Within transition-state theory on HSE06-D3(BJ)//r²SCAN+rVV10, the reaction O-H* + Hf(NMe2)4 → O-Hf(NMe2)3* + HNMe2 (Hf(NMe2)4 = tetrakis(dimethylamido)hafnium) at a full inhibitor layer of (3-aminopropyl)triethoxysilane (bound by APTES + H* → SiC7H18NO2* + C2H6O; 1.4 per nm²) on amorphous SiO2 with 4.1 OH/nm² (1.45 nm² periodic slab, gas held at 10 Pa) (remark: not checked against measurements; from a constrained structure, not a true saddle; one patch of a glass that a learned potential made; the slab has a lower form; with estimated vibrations) is found to have a log10 of the site-normalised net rate (s⁻¹) at 150 °C, parallel reactions not considered of -0.9, a log10 of the site-normalised net rate (s⁻¹) at 250 °C, parallel reactions not considered of -1.3 and a log10 of the site-normalised net rate (s⁻¹) at 350 °C, parallel reactions not considered of -1.5.